Simulation summary

With r2SCAN with HSE06 band edges, we obtain for a substitutional Hf impurity at the Si site (HfSi) in sinoite (Si2ON2) a highest stable charge of 1 e and a lowest stable charge of -2 e.

Calculations on interstitial B (B_i) in MgAl2O4 spinel [Fd-3m] with DD-RSH-CAM (remark: a lower state may be missing; a further charge may be stable; this method missed its lab check) yield a highest stable charge of 3 e and a lowest stable charge of -3 e.